First-principles data

Compound	Theory	Shortest Be-N bond in the coordination sphere of the central atom [Å]	Largest Be-N separation between central Be and a ligand N [Å]	q_IAO of the central Be [e]	Central-atom Be charge from Bader charge analysis [e]	M–M distance, where M is the central atom [Å]
gaseous [Be(NMe2)2]2	PBE0-D3(BJ)	1.530	1.693	1.55	1.69	2.205